Task: estimate the TASK on r²SCAN geometries result for wurtzite CdS (P63mc) with In on 6.25% of the Cd sites (1.2×10²¹ cm⁻³) (periodic array of neutral dopants, at the undoped r2SCAN+rVV10 lattice, no spin-orbit coupling) (remark: not checked against measurements; its carriers are neither clearly free nor bound).
Answer: mean energy of the majority-spin In s level in the conduction band (above the valence band edge) 3.27 eV, bottom of the majority-spin In s level in the conduction band (above the valence band edge) 2.53 eV, top of the majority-spin In s level in the conduction band (above the valence band edge) 3.57 eV, filling of the majority-spin In s level in the conduction band 70 % and share on In of the majority-spin In s level in the conduction band 35 %